Simulation summary

With HSE, we obtain for the (001) face of tetragonal NaNdO2 (sodium neodymium oxide) (I41/amd) (film thickness 5.3 Å) (remark: doubtful) an electron affinity of 1.12 eV. Calculations on a (11-20) film of Rb2YScS4 (about 8 Å thick, with Na for the outermost Rb) with MS0 yield an electron affinity of 1.68 eV. With HSE06@PBE, we obtain for the (11-20) face of hexagonal Li2S (lithium sulfide) (P63/mmc) (film thickness 5.8 Å) an electron affinity of 1.79 eV. Calculations on the (11-20) surface of wurtsalt ZnZrN2 (P3m1) (4.9 Å film) with r²SCAN+rVV10 yield an electron affinity of 2.32 eV. With HSE, we obtain for a (10-11) film of ZrGe2O6 (about 12 Å thick (on the ordered crystal's own axes), with S for the outermost O) an electron affinity of 3.38 eV. Calculations on the Ga(Mn) defect in a sheet of CaMnCl4 (calcium manganese chloride) (1/6 substitution) with GGA-PBEsol yield an electron affinity of 5.10 eV. With MS-PBEl, we obtain for the (110) face of tetragonal MgZnTe2 (magnesium zinc telluride) (I-42d) (film thickness 20.0 Å) an electron affinity of 3.17 eV. With BEEF-vdW, we obtain for the (11-20) surface of LiBaInCl6 (P312) (9.9 Å film) an electron affinity of 4.33 eV. Calculations on the (11-20) face of rhombohedral InSbO3 (R3m) (film thickness 8.9 Å) with HSE yield an electron affinity of 3.70 eV. Calculations on the (010) face of monoclinic Cd5SSeTe3 (Cm) (film thickness 8.9 Å) with HISS yield an electron affinity of 3.73 eV. With r²SCAN, we obtain for the (001) face of monoclinic Ba4GeBr4 (C2/m) (film thickness 10.0 Å) an electron affinity of 2.34 eV. Calculations on the (11-20) face of trigonal ScInN2 (scandium indium nitride) (P3m1) (film thickness 5.3 Å) with r²SCAN+D3(BJ)-ATM yield an electron affinity of 3.42 eV.